Calculations on orthorhombic tungsten zirconium titanium nitride (WZrTi2N2) (space group Amm2, No. 38) with PBE yield a DOS near EF (about ±0.2 eV) of 0.552 states/eV per atom.